Calculated properties

Electrons in tetragonal BaDy$_2$PdO$_5$ (P4/mbm, No. 127) was studied in r²SCAN + spin-orbit coupling, where its Seebeck coefficient at 600 K (doping 1e+18 per cm³) equals -798 μV/K, its Seebeck coefficient at 600 K (doping 1e+19 per cm³) equals -599 μV/K, its Seebeck coefficient at 600 K (doping 1e+20 per cm³) equals -401 μV/K and its Seebeck coefficient at 600 K (doping 1e+21 per cm³) equals -202 μV/K.
Within HSE06 + spin-orbit coupling, electrons in triclinic AuSeO$_3$ (P-1, No. 2) is found to have a Seebeck coefficient at 600 K (doping 1e+18 per cm³) of -754 μV/K, a Seebeck coefficient at 600 K (doping 1e+19 per cm³) of -556 μV/K, a Seebeck coefficient at 600 K (doping 1e+20 per cm³) of -359 μV/K and a Seebeck coefficient at 600 K (doping 1e+21 per cm³) of -172 μV/K.
Within HSE06 + spin-orbit coupling, electrons in triclinic lithium ditungstate (Li$_2$W$_2$O$_7$) (P-1, No. 2) (remark: The electrons are so heavy that they may hop rather than move in bands, which the calculation assumes) is found to have a Seebeck coefficient at 600 K (doping 1e+18 per cm³) of -756 μV/K, a Seebeck coefficient at 600 K (doping 1e+19 per cm³) of -558 μV/K, a Seebeck coefficient at 600 K (doping 1e+20 per cm³) of -359 μV/K and a Seebeck coefficient at 600 K (doping 1e+21 per cm³) of -160 μV/K.
Electrons in SnO2 (Pbcn) was studied in r²SCAN + spin-orbit coupling, where its Seebeck coefficient at 600 K (doping 1e+18 per cm³) equals -389 μV/K, its Seebeck coefficient at 600 K (doping 1e+19 per cm³) equals -200 μV/K and its Seebeck coefficient at 600 K (doping 1e+20 per cm³) equals -65 μV/K.
Within r²SCAN + spin-orbit coupling, electrons in orthorhombic Ca$_2$PdF$_6$ (Cmce, No. 64) (remark: The electrons are so heavy that they may hop rather than move in bands, which the calculation assumes) is found to have a Seebeck coefficient at 600 K (doping 1e+18 per cm³) of -836 μV/K, a Seebeck coefficient at 600 K (doping 1e+19 per cm³) of -638 μV/K, a Seebeck coefficient at 600 K (doping 1e+20 per cm³) of -439 μV/K and a Seebeck coefficient at 600 K (doping 1e+21 per cm³) of -236 μV/K.
Within HSE06 + spin-orbit coupling, holes in ZrCuSiAs-type LaZnAsO is found to have a Seebeck coefficient at 600 K (doping 1e+18 per cm³) of 590 μV/K, a Seebeck coefficient at 600 K (doping 1e+19 per cm³) of 394 μV/K, a Seebeck coefficient at 600 K (doping 1e+20 per cm³) of 217 μV/K and a Seebeck coefficient at 600 K (doping 1e+21 per cm³) of 78 μV/K.
Electrons in CaZn2(PO4)2 (P-1) was studied in HSE06 + spin-orbit coupling, where its Seebeck coefficient at 600 K (doping 1e+18 per cm³) equals -499 μV/K, its Seebeck coefficient at 600 K (doping 1e+19 per cm³) equals -303 μV/K and its Seebeck coefficient at 600 K (doping 1e+20 per cm³) equals -128 μV/K.
Within HSE06 + spin-orbit coupling, holes in monoclinic RbVO$_2$(SO$_4$)·3H$_2$O (P2$_1$, No. 4) (remark: The holes are so heavy that they may hop rather than move in bands, which the calculation assumes) is found to have a Seebeck coefficient at 600 K (doping 1e+18 per cm³) of 848 μV/K, a Seebeck coefficient at 600 K (doping 1e+19 per cm³) of 649 μV/K, a Seebeck coefficient at 600 K (doping 1e+20 per cm³) of 451 μV/K and a Seebeck coefficient at 600 K (doping 1e+21 per cm³) of 252 μV/K.
Holes in monoclinic Pb$_2$PdCl$_6$ (P2$_1$/c, No. 14) was studied in HSE06 + spin-orbit coupling, where its Seebeck coefficient at 600 K (doping 1e+18 per cm³) equals 721 μV/K, its Seebeck coefficient at 600 K (doping 1e+19 per cm³) equals 522 μV/K, its Seebeck coefficient at 600 K (doping 1e+20 per cm³) equals 325 μV/K and its Seebeck coefficient at 600 K (doping 1e+21 per cm³) equals 133 μV/K.
Electrons in hexagonal CaCdPb (P-62m, No. 189) was studied in r²SCAN + spin-orbit coupling (remark: The undoped crystal's own electrons and holes change the coefficient by 10 μV/K or more up to 10²¹ per cm³ at 300 K, up to 10²¹ at 600 K and up to 10²¹ at 900 K, and the second set's often at heavier doping and lower temperature too. Those values hang on the overlap, and on giving electrons and holes the same relaxation time. r2SCAN can close a real gap. HSE06 gives these bands no gap), where its Seebeck coefficient at 600 K (doping 1e+18 per cm³) equals -49 μV/K, its Seebeck coefficient at 600 K (doping 1e+19 per cm³) equals -48 μV/K, its Seebeck coefficient at 600 K (doping 1e+20 per cm³) equals -46 μV/K and its Seebeck coefficient at 600 K (doping 1e+21 per cm³) equals -28 μV/K.
Holes in monoclinic Ta$_2$PtSe$_7$ (C2/m, No. 12) was studied in r²SCAN + spin-orbit coupling (remark: The undoped crystal's own electrons and holes change the coefficient by 10 μV/K or more up to 10²⁰ per cm³ at 300 K, up to 10²¹ at 600 K and up to 10²¹ at 900 K, and the second set's often at heavier doping and lower temperature too. Those values, of which some even have their sign reversed, hang on the overlap, and on giving electrons and holes the same relaxation time. r2SCAN can close a real gap. HSE06 gives these bands no gap), where its Seebeck coefficient at 600 K (doping 1e+18 per cm³) equals -11 μV/K, its Seebeck coefficient at 600 K (doping 1e+19 per cm³) equals -11 μV/K, its Seebeck coefficient at 600 K (doping 1e+20 per cm³) equals -10 μV/K and its Seebeck coefficient at 600 K (doping 1e+21 per cm³) equals 39 μV/K.
Within r²SCAN + spin-orbit coupling, holes in monoclinic Y$_3$BiO$_3$ (C2/m, No. 12) (remark: The undoped crystal's own electrons and holes change the coefficient by 10 μV/K or more up to 10¹⁹ per cm³ at 600 K and up to 10¹⁹ at 900 K, and the second set's often at heavier doping and lower temperature too. Those values hang on the gap, and on giving electrons and holes the same relaxation time. r2SCAN usually makes a gap too narrow. HSE06 gives these bands a gap of 0.70 eV) is found to have a Seebeck coefficient at 600 K (doping 1e+18 per cm³) of 393 μV/K, a Seebeck coefficient at 600 K (doping 1e+19 per cm³) of 389 μV/K, a Seebeck coefficient at 600 K (doping 1e+20 per cm³) of 215 μV/K and a Seebeck coefficient at 600 K (doping 1e+21 per cm³) of 58 μV/K.
Electrons in monoclinic BaIn$_2$P$_2$ (P2$_1$/m, No. 11) was studied in HSE06 + spin-orbit coupling, where its Seebeck coefficient at 600 K (doping 1e+18 per cm³) equals -482 μV/K, its Seebeck coefficient at 600 K (doping 1e+19 per cm³) equals -287 μV/K and its Seebeck coefficient at 600 K (doping 1e+20 per cm³) equals -117 μV/K.
Within HSE06 + spin-orbit coupling, holes in orthorhombic zinc nitride fluoride (Zn$_2$NF) (Pna2$_1$, No. 33) is found to have a Seebeck coefficient at 600 K (doping 1e+18 per cm³) of 787 μV/K, a Seebeck coefficient at 600 K (doping 1e+19 per cm³) of 588 μV/K, a Seebeck coefficient at 600 K (doping 1e+20 per cm³) of 390 μV/K and a Seebeck coefficient at 600 K (doping 1e+21 per cm³) of 192 μV/K.
Within r²SCAN + spin-orbit coupling, holes in tetragonal sodium perrhenate (NaReO$_4$) (I4$_1$/a, No. 88) is found to have a Seebeck coefficient at 600 K (doping 1e+18 per cm³) of 831 μV/K, a Seebeck coefficient at 600 K (doping 1e+19 per cm³) of 633 μV/K, a Seebeck coefficient at 600 K (doping 1e+20 per cm³) of 436 μV/K and a Seebeck coefficient at 600 K (doping 1e+21 per cm³) of 248 μV/K.
Electrons in CsAuCl4 (C2/c) was studied in HSE06 + spin-orbit coupling, where its Seebeck coefficient at 600 K (doping 1e+18 per cm³) equals -736 μV/K, its Seebeck coefficient at 600 K (doping 1e+19 per cm³) equals -537 μV/K, its Seebeck coefficient at 600 K (doping 1e+20 per cm³) equals -338 μV/K and its Seebeck coefficient at 600 K (doping 1e+21 per cm³) equals -136 μV/K.